Within DFT (r2SCAN), As1 Ga3 S3 in Cm is found to have a formation energy per atom of -0.69 eV atom⁻¹. Mn1 Se2 Tl2 in C2/m was studied in r²SCAN+rVV10, where its formation energy per atom equals -0.61 eV atom⁻¹. FeSnS3 in Cc was studied in DFT (r2SCAN), where its formation energy per atom equals -0.43 eV atom⁻¹. Within DFT-PBE, Ag2 Be3 S4 in P-4m2 is found to have a formation energy per atom of -0.60 eV atom⁻¹. Within r²SCAN+rVV10, Br6 Hf1 Rb2 in P6_3mc is found to have a formation energy per atom of -1.85 eV atom⁻¹. Co1 Ir1 in P4/mmm was studied in DFT (r2SCAN), where its formation energy per atom equals 0.07 eV atom⁻¹. Within DFT (r2SCAN), Fe1 Sb2 V1 in P-3m1 is found to have a formation energy per atom of -0.04 eV atom⁻¹. Within DFT-PBE, KSr3VAs4 in R3m is found to have a formation energy per atom of -0.77 eV atom⁻¹. Within DFT (r2SCAN), Ca3 In2 P4 in Pnnm is found to have a formation energy per atom of -1.02 eV atom⁻¹. Within DFT (r2SCAN), Gd2OSe2 in Pnma is found to have a formation energy per atom of -2.74 eV atom⁻¹. Within DFT (r2SCAN), Br6 Rb1 V1 W1 in P3m1 is found to have a formation energy per atom of -1.11 eV atom⁻¹. Within DFT (r2SCAN), Na6 O8 Si2 in P1 is found to have a formation energy per atom of -2.17 eV atom⁻¹. Ge1 Ta2 Te4 in C2/c was studied in DFT (r2SCAN), where its formation energy per atom equals -0.43 eV atom⁻¹. Tl3AgCr4O14 in C2/c was studied in r²SCAN+rVV10, where its formation energy per atom equals -1.59 eV atom⁻¹. Within DFT-PBE, Al3 Cu5 Li5 Sc2 in P3m1 is found to have a formation energy per atom of -0.26 eV atom⁻¹. Within DFT (r2SCAN), Zr2InC MAX phase is found to have a formation energy per atom of -0.83 eV atom⁻¹. Within DFT (r2SCAN), TmPd6Sb in P4/mmm is found to have a formation energy per atom of -0.67 eV atom⁻¹. Ca1 Pb2 Sr1 Zn2 in P3m1 was studied in DFT (r2SCAN), where its formation energy per atom equals -0.50 eV atom⁻¹. Ge1 Li1 Lu1 in P6_3/mmc was studied in DFT (r2SCAN), where its formation energy per atom equals -0.73 eV atom⁻¹. Within r²SCAN+U, Sr2Co2O5 in Pnma is found to have a formation energy per atom of -2.11 eV atom⁻¹. Within DFT (r2SCAN), Sr3SiO5 in P4/ncc (no spin) is found to have a formation energy per atom of -3.22 eV atom⁻¹. Within DFT-PBE, Al1 Lu1 Mg1 in Imma is found to have a formation energy per atom of -0.23 eV atom⁻¹. antiperovskite Ca3PbO (NSP calculation) was studied in DFT (r2SCAN), where its formation energy per atom equals -1.76 eV atom⁻¹. Within DFT (r2SCAN), O1 Zr8 in P-3m1 is found to have a formation energy per atom of -0.57 eV atom⁻¹.